Simulation summary

Compound  Space group  Method  Theoretical E_gap [eV]
cubic Cs4 I6 Mg1  Im-3m, cubic  HSE06  4.41